With MACE-MPA-0 (machine-learned potential), we obtain for TaNb4N5 (P-6m2) a polycrystalline shear modulus in the Voigt-Reuss-Hill approximation of 175.1 GPa, an E_Hill of 459.3 GPa, a C11 of 660.6 GPa, a C12 of 277.8 GPa, a C13 of 247.1 GPa and a C33 of 798.9 GPa.
With r2SCAN, we obtain for KSrNbPO6 (F-43m) a theoretical density of 5.291 g cm⁻³, a mean NN distance of 1.952 Å, a lattice parameter a of 7.578 Å and an average of the 6 shortest interatomic distances from the P site of 1.727 Å.
Calculations on Cs4HfZrI12 (cesium hafnium zirconium iodide) (#166) (under biaxial strain of +1% in the (10-10) plane) with PBEsol yield an out-of-plane strain normal to (10-10) of -0.649 %.
With rigid-ion Morse (force field), we obtain for Zn2SnGeO6 (R3) (+1.6% biaxial strain in the (10-10) plane) an elastic strain energy of 6.284 meV per atom and a direction-averaged in-plane stress σip (positive for tension) of 6.035 GPa.
Calculations on La3Sc3Hg2C2 (lanthanum scandium mercury carbide) (#115) with PBEsol yield an E_form of -0.4 eV per atom.
With PBE, we obtain for ScGaAs2 (scandium gallium arsenide) (#156) (at p = 4 GPa) an atomic volume of 25 A^3/atom.
With PW91, we obtain for a sheet of TaSnS3Se (+4% biaxial strain in its plane) an average DOS within approximately ±0.2 eV of the Fermi level of 0.337 states/eV per atom, an elastic strain energy of 26.89 meV per atom and a mean in-plane stress (σxx + σyy)/2 (negative in compression) of 2.561 N/m.
With LDA, we obtain for In2GaAs3 (indium gallium arsenide) (#156) (ordered P3m1 structure with 33% unlike-atom pairs) an atomic volume of 26 A^3/atom.
Calculations on the Ag-Cu-Al compound AgCuAl3 (#160) with MACE-MPA-0 (machine-learned potential) yield a minimum optical phonon frequency ω_min at the Γ point (imaginary modes negative) of 67.28 cm⁻¹.
With PBE+D3(BJ), we obtain for NbPBr (P-6m2) (on the lattice of NbPCl) an average DOS within approximately ±0.2 eV of the Fermi level of 0.431 states/eV per atom.
Calculations on the Ag-In-Sn compound Ag3In2Sn (#123) (+0.75% uniaxial strain parallel to [100]) with PBEsol yield an atomic volume of 20 A^3/atom.
With PBE, we obtain for Ba3HfZr2O9 (barium hafnium zirconium oxide) (#65) (remark: doubtful) a hole effective mass (harmonic mean over directions) of 1.219 m0.
Calculations on the Zr-Ti-Hg compound Zr3Ti3Hg2 (#155) with LDA yield an average DOS within approximately ±0.2 eV of the Fermi level of 0.716 states/eV per atom.
With vdW-DF, we obtain for WMoS4 (tungsten molybdenum sulfide) (#187) (under biaxial strain of -1.2% in the (0001) plane) a hole effective mass (harmonic mean over directions) of 0.910 m0, an elastic strain energy of 4.557 meV per atom and a direction-averaged in-plane stress σip (positive for tension) of -3.150 GPa.
With rev-vdW-DF2, we obtain for ScGe2SbTe5 (#156) (+1.6% uniaxial strain parallel to [1-100]) an elastic strain energy of 1.296 meV per atom and a tension-positive uniaxial stress of 0.860 GPa.
Calculations on PbZn5SeTe5 (P3m1) with GLLB-SC yield a hole effective mass (harmonic mean over directions) of 0.317 m0.